Simulation summary

Ni at the Co position (Ni_Co) in NbIrCo4 (space group F-43m, no. 216) (1 of 16 replaced) was studied in MGGAC, where its average DOS within approximately ±0.4 eV of the Fermi level equals 0.880 states/eV per atom, its spin polarisation near the Fermi level equals -54.40 %, its net μ_spin per cell equals 28.69 Bohr magnetons and its maximum site-projected spin moment equals 1.968 Bohr magnetons.